Computed values

orthorhombic Y₃AuO(001) surface (space group Pnma, No. 62) by r2SCAN+rVV10 => work function 2.78 eV
monoclinic KBaBAs₂O₈ (space group Cc, No. 9), wavelength: 1064 by crystal optics for second-harmonic generation (r2SCAN's bands, shifted to HSE06's gap) => birefringence at 1064 nm 0.009
Ca2AgCoN2 (space group Pmmm) by Boltzmann equation in r2SCAN => share of the lattice thermal conductivity that is tunnelling between modes in r2SCAN at 300 K 4.10 %, mean width of the phonons, as a share of their frequency, in r2SCAN at 300 K 3.4 %
ZnSiAsP (space group I212121) by DD-RSH-CAM with spin-orbit coupling => calculated band gap 1.79 eV
cubic NaAuSb (space group F4̄3m, No. 216) by r²SCAN => net magnetic moment 0.00 μB/atom
B1 CeAs(100) surface by r²SCAN => work function 3.34 eV
monoclinic TiNb₅C₄ (space group C2/m, No. 12) by anisotropic Eliashberg theory in r2SCAN => superconducting temperature by anisotropic Eliashberg theory in r2SCAN, with any correction for spin-orbit coupling 0.2 K
orthorhombic DySc₂Bi (space group Cmcm, No. 63) by r²SCAN => density 7.24 g/cm³, energy above competing phases 8 meV/atom, states at Fermi level 0.57 per eV per atom
cubic Hf₃N₄ (space group I4̄3d, No. 220) by r²SCAN => lattice thermal conductivity along a at 300 K by the Boltzmann equation in r2SCAN 6.76 W/(m K), lattice thermal conductivity along b at 300 K by the Boltzmann equation in r2SCAN 6.76 W/(m K), lattice thermal conductivity along c at 300 K by the Boltzmann equation in r2SCAN 6.76 W/(m K), free path beyond which half of the heat is carried at 300 K by the Boltzmann equation in r2SCAN 11.9 nm, mean lattice thermal conductivity with one isotope of each element at 300 K by the Boltzmann equation in r2SCAN 7.26 W/(m K), share of the heat-carrying phonons' scattering that is by four-phonon collisions at 300 K by the Boltzmann equation in r2SCAN 5.0 %
trigonal Y₂ScN₃ (space group P3̄m1, No. 164) by r²SCAN => lattice thermal conductivity in its best direction at 300 K by the Boltzmann equation in r2SCAN 12.10 W/(m K)
orthorhombic ZnGaON (space group Pmc2₁, No. 26) by HSE06 => calculated band gap 1.78 eV
orthorhombic KTaWO₆ (space group Ima2, No. 46) by r2SCAN+rVV10 => formation energy -2.71 eV/atom